Computed values

When substitutional N on the O site in a sheet of TlMoOCl4 (sublattice concentration 1/4) is calculated with HSE03, the ionization energy is 7.16 eV.

When the (010) surface of Cd2SnO4 (space group Pbam) (9.9 Å film) is calculated with HSE06, the ionization energy is 6.65 eV.

When an isolated sheet of CoSBr (space group #12) (2L) is calculated with rev-vdW-DF2, the ionization energy is 5.68 eV.

We ran HISS on ordered In0.2Ga0.8As0.2Sb0.8(010) (space group #8) (6.5 Å thick film) and found that its ionization energy is 5.23 eV.

When InKSe(110) (space group #63) (11.8 Å thick film) is calculated with optB88-vdW, the ionization energy is 4.08 eV.

When an isolated sheet of ordered SnS0.5Se1.5 (space group #31) (1-layer slab) is calculated with LDA (remark: doubtful), the ionization energy is 6.08 eV.

When an isolated sheet of GaCrSe3 (space group #11) (2L) is calculated with r2SCAN+rVV10, the ionization energy is 5.76 eV.

When AlGa3Sc2N6(010) (space group #65) (19.2 Å thick film) is calculated with PBEsol, the ionization energy is 3.81 eV.